DFT results

crystal & space group & case & theory & E$_{sol}$(Y_Zr) [eV] & solution energy of Y on the Zr site at saturation [eV] & volume change per Y atom substituting for Zr [Å^3] \\
\hline
Zr$_8$N$_5$ & P$\bar{4}$m2, No. 115 & Y in dilute solid solution & r2SCAN meta-GGA & 0.16 & 0.49 & 4.9 \\